B6N3P2As (space group P3m1), neutral As vacancy, 48-atom cell by HSE06 -> average DOS within approximately ±0.4 eV of the Fermi level 0.061 states/eV per atom
HfOsP (space group P31m), neutral P vacancy (next to 3 Hf and 6 Os), 27-atom cell by HSE06 -> average DOS within approximately ±0.4 eV of the Fermi level 0.227 states/eV per atom
Ti2NbCo3 (space group C2/c), V substituting for Nb, 1 in 4 by HISS -> average DOS within approximately ±0.4 eV of the Fermi level 0.251 states/eV per atom
anti-ThCr2Si2-type BiLa$_2$O$_2$, $\mathrm{Ti_{La}}$, on 1 of 10 sublattice sites by LDA -> average DOS within approximately ±0.4 eV of the Fermi level 0.232 states/eV per atom
Ge$_3$Si$_4$Sn$_7$ (space group P1, no. 1), neutral $\mathrm{V_{Ge}}$ (site 1 of 3), 42 atoms per supercell by AM05 (remark: doubtful: a label or description may not fit the structure that was computed) -> average DOS within approximately ±0.4 eV of the Fermi level 0.232 states/eV per atom
Co$_7$Fe$_3$ (space group P$\bar{6}$m2, no. 187) by r2SCAN-L -> average DOS within approximately ±0.4 eV of the Fermi level 1.040 states/eV per atom, spin polarization P close to the Fermi level -68.29 %, maximum site-projected spin moment 2.548 Bohr magnetons
Ag2Cu5Al5 (space group P3m1) by WC -> average DOS within approximately ±0.4 eV of the Fermi level 0.316 states/eV per atom
CaIr$_3$RhSr (space group R3m, no. 160) by OFR2 -> average DOS within approximately ±0.4 eV of the Fermi level 0.975 states/eV per atom, Sr$_2$Ir$_3$Rh–Ca$_2$Ir$_3$Rh mixing energy (R$\bar{3}$m endmembers as reference) 11.42 meV per atom
Ir$_3$Pd$_5$ (space group Cmmm, no. 65) by PBEsol -> average DOS within approximately ±0.4 eV of the Fermi level 1.331 states/eV per atom
AlIrMo$_4$Nb$_2$ (space group Pm, no. 6), neutral $\mathrm{V_{Nb}}$ (site 1 of 2), 32 atoms per supercell by mBEEF -> average DOS within approximately ±0.4 eV of the Fermi level 0.893 states/eV per atom
Ge$_3$Pd$_2$SiTi$_4$ (space group Amm2, no. 38) by r2SCAN+SOC -> average DOS within approximately ±0.4 eV of the Fermi level 0.605 states/eV per atom, Ti$_2$PdSi$_2$–Ti$_2$PdGe$_2$ mixing energy (P4/mbm endmembers as reference) 1.620 meV per atom
Hf$_2$Rh$_4$ScZn (space group R$\bar{3}$m, no. 166), $\mathrm{Cd_{Zn}}$, on 1 of 4 sublattice sites by rev-vdW-DF2 -> average DOS within approximately ±0.4 eV of the Fermi level 0.563 states/eV per atom
IrSiTi (space group Pnma, no. 62) by r2SCAN+D3(BJ) -> average DOS within approximately ±0.4 eV of the Fermi level 0.608 states/eV per atom
AlCu$_4$La$_2$Sn$_3$ (space group P$\bar{4}$m2, no. 115), neutral $\mathrm{Al_{La}}$, 30 atoms per supercell by r2SCAN+SOC -> average DOS within approximately ±0.4 eV of the Fermi level 0.362 states/eV per atom
A15 Mo$_3$Pt, vanadium at the Mo position, on 1 of 24 sublattice sites by rMS-RPBEl -> average DOS within approximately ±0.4 eV of the Fermi level 0.990 states/eV per atom
Hf$_2$Si (space group I4/mcm, no. 140) by SCAN -> average DOS within approximately ±0.4 eV of the Fermi level 0.439 states/eV per atom
Ni$_5$Pu (space group P6/mmm, no. 191), $\mathrm{Co_{Ni}}$ (6-fold site), on 1 of 30 sublattice sites by LDA (remark: doubtful) -> average DOS within approximately ±0.4 eV of the Fermi level 1.915 states/eV per atom, spin polarization P close to the Fermi level 67.92 %, net spin magnetic moment per cell 17.73 Bohr magnetons, maximum site-projected spin moment 4.311 Bohr magnetons
Hf$_2$Mo$_3$N$_6$Ti (space group P1, no. 1), neutral $\mathrm{Ti_{Mo}}$ (site 2 of 3), 36 atoms per supercell by HSE06 -> average DOS within approximately ±0.4 eV of the Fermi level 0.219 states/eV per atom
Cr$_4$HfMo (space group F$\bar{4}$3m, no. 216), neutral $\mathrm{V_{Mo}}$, 24 atoms per supercell by AM05 -> average DOS within approximately ±0.4 eV of the Fermi level 0.993 states/eV per atom
C$_2$Ge$_{13}$Sn (space group Cm, no. 8), neutral $\mathrm{V_{Ge}}$ (site 13 of 13), 48 atoms per supercell by PBEsol (remark: doubtful: a label or description may not fit the structure that was computed) -> average DOS within approximately ±0.4 eV of the Fermi level 0.188 states/eV per atom
B2 YZn, $\mathrm{Li_{Zn}}$, on 1 of 16 sublattice sites by PBEsol -> average DOS within approximately ±0.4 eV of the Fermi level 0.925 states/eV per atom
Sn$_3$Y$_5$ (space group P6$_3$/mcm, no. 193), $\mathrm{Sb_{Sn}}$, on 1 of 12 sublattice sites by HSE06 -> average DOS within approximately ±0.4 eV of the Fermi level 0.474 states/eV per atom
ScCu5Ga6Si (space group Cm), close pair by r2SCAN -> average DOS within approximately ±0.4 eV of the Fermi level 0.253 states/eV per atom
IrLa$_3$Ni$_2$Sn$_3$ (space group P31m, no. 157), neutral $\mathrm{Ir_{La}}$, 27 atoms per supercell by vdW-DF2 -> average DOS within approximately ±0.4 eV of the Fermi level 0.571 states/eV per atom
Cr3Si-type PtTi$_3$ by HSEsol -> average DOS within approximately ±0.4 eV of the Fermi level 0.827 states/eV per atom
Al$_2$Pd (space group Fm$\bar{3}$m, no. 225), $\mathrm{Pb_{Pd}}$, on 1 of 16 sublattice sites by PBEsol (remark: doubtful) -> average DOS within approximately ±0.4 eV of the Fermi level 0.341 states/eV per atom
Ru3Co3Ni2Al4 (space group P2/m), Pd substituting for Co (8-fold site), 16.7% Pd by r2SCAN -> average DOS within approximately ±0.4 eV of the Fermi level 0.751 states/eV per atom, spin polarization P close to the Fermi level -14.18 %, maximum site-projected spin moment 1.428 Bohr magnetons
CuSr (space group Pnma, no. 62), $\mathrm{Hf_{Sr}}$ (7-fold site), on 1 of 16 sublattice sites by HSEsol -> average DOS within approximately ±0.4 eV of the Fermi level 0.516 states/eV per atom
Ni2GaGeO6 (space group R3), neutral Ni vacancy (site 1 of 2), 40-atom cell by OFR2 -> average DOS within approximately ±0.4 eV of the Fermi level 0.179 states/eV per atom, spin polarization P close to the Fermi level 88.25 %, net spin magnetic moment per cell 8 Bohr magnetons, maximum site-projected spin moment 1.263 Bohr magnetons
NiTl$_6$ (space group P4/mmm, no. 123) by HSE06 -> average DOS within approximately ±0.4 eV of the Fermi level 0.436 states/eV per atom
AlC$_3$Ta$_4$ (space group P6$_3$/mmc, no. 194), $\mathrm{O_{C}}$ (site 2 of 2), doped with 4.17% oxygen by PBEsol -> average DOS within approximately ±0.4 eV of the Fermi level 0.331 states/eV per atom
CdGe$_2$Y$_2$ (space group P4/mbm, no. 127), $\mathrm{Ga_{Cd}}$, on 1 of 6 sublattice sites by PBEsol -> average DOS within approximately ±0.4 eV of the Fermi level 0.310 states/eV per atom